{"formula": "orthorhombic Ca2Sn", "xc": "DFT-LDA", "remark": "doubtful: it relaxed to a cell whose proportions differ from the given one's by over 8%", "ΔEf [eV atom⁻¹]": -0.72}
{"formula": "C6H12N2Te4", "sg": "P-1, triclinic", "xc": "r2SCAN+D3(BJ)", "calculated energy gap [eV]": 0.79}
{"formula": "Ag3 As1 K3 Sb1", "sg": "R3m, rhombohedral", "xc": "r2SCAN+SOC", "V/N [Å³/atom]": 29.4}
{"formula": "Sr2CaNAs", "sg": "Imma", "xc": "r2SCAN meta-GGA", "ΔEf [eV atom⁻¹]": -1.16}
{"formula": "Bi1 H1 In1 K1", "sg": "P3m1, trigonal", "xc": "RPA@r2SCAN", "ΔEf [eV atom⁻¹]": -0.26}
{"formula": "As2 Cu2 Pb1 Sr1", "sg": "P-3m1, trigonal", "xc": "DFT (PBEsol)", "density of states within about 0.2 eV of the Fermi energy [states/eV per atom]": 0.225}
{"formula": "Co1 Pt2 Si4 W2", "sg": "P3m1, trigonal", "case": "fixed W2CoNi2Si4 cell", "xc": "r2SCAN meta-GGA", "mean NN distance [angstrom]": 2.314, "mean first-shell distance at the Pt site [angstrom]": 2.463}
{"formula": "Cr1 Ge6 Nb1 Ta4", "sg": "P2/m, monoclinic", "xc": "PET-OMat-S (machine-learned potential)", "ΔEf [eV atom⁻¹]": 0.12}